Within LDA, a sheet of InSb5Te9 (Cm) (2 layers) (remark: doubtful) is found to have an ionization potential of 5.11 eV.

Within HSE06, the (100) face of magnesium gold gallium selenide (Mg2AuGaSe4) (I-42m, tetragonal) (thickness t = 11.9 Å) is found to have an ionization potential of 6.63 eV.

The (010) surface of LaY2ScO6 (Cm) (5.6 Å film) was studied in PBEsol, where its ionization potential equals 4.09 eV.

The (010) surface of MgCu2SiSSe3 (Cm) (4.0 Å film) was studied in r2SCAN, where its ionization potential equals 5.67 eV.